Formula & Space group & Case & Method & Remark & Surface energy [J/m²] \\
\hline
ZrBaP$_2$ (11$\bar{2}$0) surface & R$\bar{3}$m, No. 166 & 9.8 Å film & r2SCAN+SOC & doubtful: it includes the strain energy of another functional's geometry & 0.90 \\
CuCsF$_3$ (100) surface & I4/mcm, No. 140 & 9.7 Å film & DFT-r2SCAN & - & 0.29 \\
CrMoTa$_4$ (110) surface & P4/mmm, No. 123 & 11.2 Å film & vdW-DF3-opt1 & doubtful: it includes the strain energy of another functional's geometry & 2.80 \\
CuRh$_6$Mg$_5$ (001) surface & Immm, No. 71 & 19.4 Å film & HSE12 & doubtful: it includes the strain energy of another functional's geometry & 1.82 \\
NaLaTiO4 & P4/nmm & (100) surface, 3.7 Å film & DFT-PBEsol & - & 0.75 \\
Au3Ag4In2 & C2/m & (100) surface, 8.8 Å film & DFT-HSE06 & doubtful: it includes the strain energy of another functional's geometry & 0.88 \\
PdPtBa$_2$ (010) surface & P2$_1$/m, No. 11 & 4.6 Å film & PET-OMat-S (machine-learned potential) & - & 0.39 \\
Ni$_2$WTi$_3$ (110) surface & P4/mmm, No. 123 & 4.4 Å film & DFT-r2SCAN & - & 2.16 \\
RuSbAs & P21/c & (010) surface, 12.8 Å film & DFT-r2SCAN & - & 1.26 \\
pyrite CoS$_2$ (001) surface & - & 5.4 Å film & DFT-PBEsol & - & 0.63 \\
CoTiSi$_4$ (11$\bar{2}$0) surface & R$\bar{3}$m, No. 166 & 9.0 Å film & SCAN+rVV10 & doubtful: it includes the strain energy of another functional's geometry & 2.06 \\
ZnCuIr$_2$ (110) surface & P4mm, No. 99 & 3.8 Å film & DFT-PBEsol & - & 2.50 \\